Calculated properties

Calculations on WMoN2 (Pmm2) with MACE-MPA-0 (machine-learned potential) yield a lowest zone-centre optic mode frequency (negative when imaginary) of 152.2 cm⁻¹.

With GGA-PBE, we obtain for rhombohedral In2Al2Sb3As (#160) (on the lattice of Ga2Al2Sb3As) a lowest zone-centre optic mode frequency (negative when imaginary) of 21.68 cm⁻¹.

Calculations on cubic LiZnN (#216) (+1.6% biaxial strain in the (110) plane) with GGA-PBEsol yield a lowest zone-centre optic mode frequency (negative when imaginary) of 307.8 cm⁻¹.

With r²SCAN, we obtain for ScInN2 (R-3m) (+3% uniaxial strain along [0001]) a lowest zone-centre optic mode frequency (negative when imaginary) of 123.3 cm⁻¹, an orientationally averaged electronic relative permittivity εr,∞ of 8.255 and a directionally averaged long-wavelength refractive index of 2.873.

With rev-vdW-DF2, we obtain for hexagonal WMoSe2Te2 (#187) (+2.4% biaxial strain in the (0001) plane, other dimensions held) a lowest zone-centre optic mode frequency (negative when imaginary) of 21.75 cm⁻¹.

With MACE-MPA-0 (machine-learned potential), we obtain for NbSiC2 (P3m1) a lowest zone-centre optic mode frequency (negative when imaginary) of 27.02 cm⁻¹.

Calculations on trigonal HgZnOS (#156) with MACE-MPA-0 (machine-learned potential) yield a lowest zone-centre optic mode frequency (negative when imaginary) of 11.45 cm⁻¹.

Calculations on CePbSc2O6 (R32) with SevenNet-0 (machine-learned potential) yield a lowest zone-centre optic mode frequency (negative when imaginary) of -126.5 cm⁻¹.

Calculations on tetragonal YTaO4 (#119) with GGA-PBEsol yield a lowest zone-centre optic mode frequency (negative when imaginary) of 11.99 cm⁻¹ and an orientationally averaged electronic relative permittivity εr,∞ of 4.506.

Calculations on cubic CaZrO3 (#221) (at 3 GPa) with PET-OMat-S (machine-learned potential) yield a lowest zone-centre optic mode frequency (negative when imaginary) of -169.6 cm⁻¹.

With GGA-PBE, we obtain for YSeH (P-6m2) (+0.5% biaxial strain in the (0001) plane) a lowest zone-centre optic mode frequency (negative when imaginary) of 177.6 cm⁻¹, an orientationally averaged electronic relative permittivity εr,∞ of 8.775 and a directionally averaged long-wavelength refractive index of 2.962.

Calculations on body-centered tetragonal ZnO (+1% biaxial strain in the (001) plane) with r²SCAN yield a lowest zone-centre optic mode frequency (negative when imaginary) of 68.88 cm⁻¹.